{"formula": "amorphous 1:3:2 indium-gallium-zinc oxide", "case": "Zn atom (bonded to 4 O at 1.91 to 2.11 Å), defect-free, melt-quenched sample 4", "xc": "HSE06 on r²SCAN geometries", "remark": "such values missed their lab check; a learned potential made the glass", "⁶⁷Zn quadrupole coupling C_Q (eQV_zz/h) [MHz]": 23.6}
{"formula": "amorphous indium zinc oxide with an atomic In:Zn ratio of 1:1", "case": "Zn atom (bonded to 4 O; 3.95 Å from the defect) at an O vacancy holding one H (charge +1; as H on metal; the missing O was bonded to 3 In and 1 Zn; nearest metals In at 2.0 Å, In at 2.3 Å, In at 2.5 Å, Zn at 2.6 Å and Zn at 2.6 Å)", "xc": "HSE06 on r²SCAN geometries", "remark": "such values missed their lab check; a learned potential made the glass", "⁶⁷Zn quadrupole coupling C_Q (eQV_zz/h) [MHz]": 33.4}
{"formula": "amorphous InGaZnO4 (cooled at 270 K/ps)", "case": "Zn atom (bonded to 4 O; 2.85 Å from the defect) at an O vacancy holding one H (charge +1; as H on metal; the missing O was bonded to 2 In and 1 Ga; nearest metals Ga at 1.9 Å, In at 2.3 Å, In at 2.6 Å, Zn at 2.8 Å and In at 3.1 Å)", "xc": "LAK on r²SCAN geometries", "remark": "such values missed their lab check; a learned potential made the glass", "⁶⁷Zn quadrupole coupling C_Q (eQV_zz/h) [MHz]": 24.5}
{"formula": "amorphous 1:1:2 indium-gallium-zinc oxide", "case": "Zn atom (bonded to 6 O at 2.04 to 2.25 Å), defect-free, melt-quenched sample 3", "xc": "r²SCAN with semicore states", "remark": "such values missed their lab check; a learned potential made the glass", "⁶⁷Zn quadrupole coupling C_Q (eQV_zz/h) [MHz]": 8.0}
{"formula": "amorphous In-Ga-Zn oxide (In:Ga:Zn = 1:1:4)", "case": "Zn atom (neighbours O at 1.96, 1.97 and 2.08 Å; H at 1.65 Å; nearest metal Zn at 2.87 Å; 1.65 Å from the defect) at interstitial H (charge -1; as H on metal; nearest metals Zn at 1.7 Å, In at 2.0 Å, Zn at 2.4 Å, Zn at 3.1 Å and Ga at 3.3 Å)", "xc": "HSE06 on r²SCAN geometries", "remark": "such values missed their lab check; a learned potential made the glass; usually not the lowest form at this charge; the sign means little, as η is near 1", "⁶⁷Zn quadrupole coupling C_Q (eQV_zz/h) [MHz]": 22.5, "electric field gradient asymmetry parameter": 0.93}
{"formula": "amorphous In-Ga-Zn oxide (In:Ga:Zn = 2:1:1)", "case": "Zn atom (bonded to 6 O; to 4 O without the defect; 3.79 Å from the defect) at an O vacancy (charge +2; the missing O was bonded to 3 In and 1 Zn; nearest metals In at 2.4 Å, Zn at 2.5 Å, In at 2.6 Å, In at 2.6 Å and In at 3.4 Å)", "xc": "HSE06 on r²SCAN geometries", "remark": "such values missed their lab check; a learned potential made the glass", "⁶⁷Zn quadrupole coupling C_Q (eQV_zz/h) [MHz]": 17.4}
{"formula": "amorphous 2:1:2 indium-gallium-zinc oxide", "case": "Zn atom (bonded to 5 O; 2.44 Å from the defect) at an O vacancy holding two H (charge +2; as one H on metal and a hydroxyl; the missing O was bonded to 2 In, 1 Ga and 1 Zn; nearest metals Zn at 1.9 Å, In at 2.2 Å, Ga at 2.4 Å, In at 2.6 Å and Zn at 3.2 Å)", "xc": "r2SCAN", "remark": "such values missed their lab check; a learned potential made the glass; the sign means little, as η is near 1", "⁶⁷Zn quadrupole coupling C_Q (eQV_zz/h) [MHz]": 5.0, "electric field gradient asymmetry parameter": 0.92}
{"formula": "amorphous gallium zinc oxide with an atomic Ga:Zn ratio of 1:2", "case": "Zn atom (with a share of the trapped electrons; neighbours O at 2.00, 2.02 and 2.07 Å; nearest metal Ga at 2.38 Å; 3.23 Å from the defect) at interstitial H (charge -1; as a hydroxyl; nearest metals Ga at 2.3 Å, Zn at 2.4 Å, Ga at 2.7 Å, Ga at 2.8 Å and Zn at 2.9 Å)", "xc": "LAK on r²SCAN geometries", "remark": "such values missed their lab check; a learned potential made the glass; metals trap two of the electrons, and in HSE06 such forms are almost never as stable as charge +1", "⁶⁷Zn quadrupole coupling C_Q (eQV_zz/h) [MHz]": -25.6, "electric field gradient asymmetry parameter": 0.67}
{"formula": "amorphous gallium zinc oxide with an atomic Ga:Zn ratio of 5:1", "case": "Zn atom (bonded to 4 O at 1.92 to 2.08 Å) (the lower in coupling of 2 such), defect-free, melt-quenched sample 2", "xc": "r2SCAN", "remark": "such values missed their lab check; a learned potential made the glass", "⁶⁷Zn quadrupole coupling C_Q (eQV_zz/h) [MHz]": -14.2, "electric field gradient asymmetry parameter": 0.85}
{"formula": "amorphous indium zinc oxide with an atomic In:Zn ratio of 1:5", "case": "Zn atom (bonded to 4 O; 1.91 Å from the defect) at an O vacancy holding one H (charge +1; as H on metal; the missing O was bonded to 4 Zn; nearest metals Zn at 1.9 Å, Zn at 2.0 Å, Zn at 2.0 Å, Zn at 2.8 Å and Zn at 3.1 Å)", "xc": "LAK on r²SCAN geometries", "remark": "such values missed their lab check; a learned potential made the glass; the sign means little, as η is near 1", "⁶⁷Zn quadrupole coupling C_Q (eQV_zz/h) [MHz]": 15.7}
{"formula": "amorphous 5:1:6 indium-gallium-zinc oxide", "case": "Zn atom (bonded to 4 O; 3.59 Å from the defect) at interstitial H (charge -1; as H on metal; nearest metals Zn at 1.7 Å, Zn at 1.8 Å, Zn at 2.7 Å, Zn at 3.1 Å and Zn at 3.2 Å)", "xc": "LAK on r²SCAN geometries", "remark": "such values missed their lab check; a learned potential made the glass; usually not the lowest form at this charge", "⁶⁷Zn quadrupole coupling C_Q (eQV_zz/h) [MHz]": 19.1}
{"formula": "amorphous indium zinc oxide with an atomic In:Zn ratio of 5:1", "case": "Zn atom (bonded to 4 O; 2.60 Å from the defect) at an O vacancy (charge 0; the missing O was bonded to 1 In and 2 Zn; nearest metals In at 1.7 Å, Zn at 1.7 Å, Zn at 2.6 Å, In at 3.5 Å and In at 3.6 Å)", "xc": "HSE06 on r²SCAN geometries", "remark": "such values missed their lab check; a learned potential made the glass", "⁶⁷Zn quadrupole coupling C_Q (eQV_zz/h) [MHz]": -27.2}
{"formula": "amorphous gallium zinc oxide with an atomic Ga:Zn ratio of 1:5", "case": "Zn atom (neighbours O at 1.96, 2.03 and 2.03 Å; H at 1.65 Å; nearest metal Zn at 2.77 Å; 1.65 Å from the defect) at interstitial H (charge -1; as H on metal; nearest metals Zn at 1.6 Å, Zn at 1.8 Å, Zn at 2.6 Å, Ga at 2.9 Å and Zn at 3.2 Å)", "xc": "LAK on r²SCAN geometries", "remark": "such values missed their lab check; a learned potential made the glass; usually not the lowest form at this charge", "⁶⁷Zn quadrupole coupling C_Q (eQV_zz/h) [MHz]": 19.1, "electric field gradient asymmetry parameter": 0.35}
{"formula": "amorphous 3:1:2 indium-gallium-zinc oxide", "case": "Zn atom (bonded to 4 O; 3.64 Å from the defect) at an O vacancy holding two H (charge 0; as two H on metals; the missing O was bonded to 4 In; nearest metals In at 1.9 Å, In at 2.2 Å, In at 2.4 Å, In at 2.4 Å and Ga at 3.4 Å)", "xc": "HSE06 on r²SCAN geometries", "remark": "such values missed their lab check; a learned potential made the glass", "⁶⁷Zn quadrupole coupling C_Q (eQV_zz/h) [MHz]": 26.2}
{"formula": "amorphous indium zinc oxide with an atomic In:Zn ratio of 1:3", "case": "Zn atom (bonded to 4 O; 2.59 Å from the defect) at interstitial H (charge -1; as a hydroxyl; nearest metals In at 2.3 Å, Zn at 2.4 Å, Zn at 2.6 Å, In at 2.7 Å and Zn at 2.7 Å)", "xc": "r2SCAN", "remark": "such values missed their lab check; a learned potential made the glass; it may ionize in a larger cell; metals trap two of the electrons, and in HSE06 such forms are almost never as stable as charge +1; the sign means little, as η is near 1", "⁶⁷Zn quadrupole coupling C_Q (eQV_zz/h) [MHz]": 20.4, "electric field gradient asymmetry parameter": 0.99}
{"formula": "amorphous 1:2:1 indium-gallium-zinc oxide", "case": "Zn atom (bonded to 4 O; 3.05 Å from the defect) at an O vacancy holding one H (charge -1; as H on metal; the missing O was bonded to 3 Ga; nearest metals In at 1.6 Å, Zn at 1.7 Å, In at 2.6 Å, Ga at 2.7 Å and Zn at 3.9 Å)", "xc": "HSE06 on r²SCAN geometries", "remark": "such values missed their lab check; a learned potential made the glass; metals trap two of the electrons, and in HSE06 such forms are almost never as stable as charge +1", "⁶⁷Zn quadrupole coupling C_Q (eQV_zz/h) [MHz]": 28.8}